The carbon-zinc pair (C$_\text{Al}$–Zn$_\text{Al}$) in α-Al$_{2}$O$_{3}$ (charge +3, spin 3/2, about C3 symmetry, nucleus: O with 4 Al at 1.87 to 2.00 Å, 2.28 Å from the atom with the most spin, mean of 3 alike) was studied in DFT-HSE06 (remark: a state with opposed spins is lower; the ground state is unsure), where its isotropic ¹⁷O hyperfine coupling a equals -10.3 MHz, its axial ¹⁷O hyperfine coupling b (A∥ = a + 2b) equals -9.22 MHz, its quadrupole coupling eQVzz/h of ¹⁷O equals 3.26 MHz, its field-gradient asymmetry η equals 0.82, its net spin on the atom (in its Voronoi cell) equals 0.158 electrons and its net s spin on the atom (in its PAW sphere) equals 0.005 electrons.
A C atom (bonded to N and 3 C; one of 2 alike) of intact adsorbed SiH2(NHtBu)2 on bare Ru(0001) (coverage 0.63 per nm²) was studied in RPBE ΔSCF on r2SCAN+rVV10 geometries (remark: not checked against measurements; at best metastable, as a reacted form is lower), where its core-level C 1s binding-energy shift (relative to C bonded to N and 3 C in gaseous SiH2(NHtBu)2, after adding the adsorbate-free surface's work function) equals -0.64 eV.